Calculated properties

BaO4Sn3 [#160]
functional: r2SCAN
D_calc: 5.63 g/cm³
signed distance to the hull of all other phases (positive above): 190 meV per atom
cohesive energy: 4.60 eV/atom

Y4Mg3Rh2 [P2/m]
functional: r2SCAN+rVV10
D_calc: 4.76 g/cm³
signed distance to the hull of all other phases (positive above): 24 meV per atom
cohesive energy: 4.27 eV/atom
electronic DOS g(EF): 0.74 per eV per atom

MgPrSn [#139]
functional: r2SCAN
D_calc: 5.63 g/cm³
signed distance to the hull of all other phases (positive above): -56 meV per atom
electronic DOS g(EF): 0.42 per eV per atom

Cl4SrZn [#88]
functional: r2SCAN+rVV10
D_calc: 3.28 g/cm³
signed distance to the hull of all other phases (positive above): -9 meV per atom
cohesive energy: 3.67 eV/atom

Be2ZnZr2 [#127]
functional: r2SCAN
D_calc: 5.72 g/cm³
signed distance to the hull of all other phases (positive above): -9 meV per atom
cohesive energy: 4.35 eV/atom
electronic DOS g(EF): 0.27 per eV per atom

Co2Ge3 [C2/c]
functional: r2SCAN
D_calc: 7.61 g/cm³
signed distance to the hull of all other phases (positive above): 99 meV per atom
cohesive energy: 4.20 eV/atom
electronic DOS g(EF): 0.34 per eV per atom

silicon ditelluride (SiTe2) [#72]
functional: r2SCAN+rVV10
D_calc: 4.54 g/cm³
signed distance to the hull of all other phases (positive above): 32 meV per atom
cohesive energy: 3.33 eV/atom
lab value: SiTe2 (phase not stated): density 4.39 g/cm³

CoK5O2Se [#123]
functional: r2SCAN+rVV10
D_calc: 2.53 g/cm³
signed distance to the hull of all other phases (positive above): -16 meV per atom
cohesive energy: 3.27 eV/atom

LiScO2 [R-3m]
functional: r2SCAN
D_calc: 3.44 g/cm³
signed distance to the hull of all other phases (positive above): 43 meV per atom
cohesive energy: 6.02 eV/atom

titanium oxysulfate (TiO(SO4)) [#15]
functional: r2SCAN+rVV10
D_calc: 3.22 g/cm³
signed distance to the hull of all other phases (positive above): -37 meV per atom
cohesive energy: 5.45 eV/atom
lab value: TiO(SO4) (phase not stated): density 2.96 g/cm³

TmMoO4 [I41/amd]
functional: r2SCAN
D_calc: 6.62 g/cm³
signed distance to the hull of all other phases (positive above): 155 meV per atom

Pb2Sn2As3 [R-3m]
functional: rev-vdW-DF2
D_calc: 7.64 g/cm³
signed distance to the hull of all other phases (positive above): -15 meV per atom
electronic DOS g(EF): 0.30 per eV per atom

HfVBr6 [P-31m]
functional: r2SCAN+U
D_calc: 4.49 g/cm³
signed distance to the hull of all other phases (positive above): 9 meV per atom

kesterite CZTSe [#82]
functional: r2SCAN+rVV10
D_calc: 5.72 g/cm³
signed distance to the hull of all other phases (positive above): 8 meV per atom
cohesive energy: 3.49 eV/atom
lab value: density 5.657 g/cm³ (tetragonal, single crystal, grown by chemical transport, X-ray density)

CdNa2S2 [#72]
functional: r2SCAN+rVV10
D_calc: 3.20 g/cm³
signed distance to the hull of all other phases (positive above): 47 meV per atom
cohesive energy: 3.01 eV/atom

Be2GeLa2O7 [#113]
functional: r2SCAN
D_calc: 5.45 g/cm³
signed distance to the hull of all other phases (positive above): -21 meV per atom
cohesive energy: 6.37 eV/atom

Mo2O6V [#136]
functional: r2SCAN+rVV10
D_calc: 5.93 g/cm³
signed distance to the hull of all other phases (positive above): 29 meV per atom
cohesive energy: 6.09 eV/atom
electronic DOS g(EF): 0.31 per eV per atom

NaTe6Zr3 [#164]
functional: r2SCAN
D_calc: 5.74 g/cm³
signed distance to the hull of all other phases (positive above): 10 meV per atom
cohesive energy: 4.27 eV/atom
electronic DOS g(EF): 0.35 per eV per atom

Al3C3Lu [#61]
functional: r2SCAN
D_calc: 5.73 g/cm³
signed distance to the hull of all other phases (positive above): -86 meV per atom
cohesive energy: 5.89 eV/atom

Ti4CN [Imma]
functional: r2SCAN
D_calc: 4.69 g/cm³
signed distance to the hull of all other phases (positive above): 36 meV per atom
cohesive energy: 6.26 eV/atom
electronic DOS g(EF): 0.48 per eV per atom

ikunolite (Bi4S3) [R-3m]
functional: rev-vdW-DF2
D_calc: 7.79 g/cm³
signed distance to the hull of all other phases (positive above): 28 meV per atom
electronic DOS g(EF): 0.16 per eV per atom
lab value: density 7.97 g/cm³ (ikunolite)

iron diarsenide (FeAs2) [#58]
functional: r2SCAN
D_calc: 7.60 g/cm³
signed distance to the hull of all other phases (positive above): -42 meV per atom
cohesive energy: 3.60 eV/atom
lab value: density 7.4 g/cm³ (loellingite)

ReSeTe [#216]
functional: r2SCAN+rVV10
D_calc: 9.74 g/cm³
signed distance to the hull of all other phases (positive above): 14 meV per atom
cohesive energy: 4.71 eV/atom

AgGaSeTe [#24]
functional: r2SCAN+rVV10
D_calc: 5.86 g/cm³
signed distance to the hull of all other phases (positive above): 15 meV per atom
cohesive energy: 3.25 eV/atom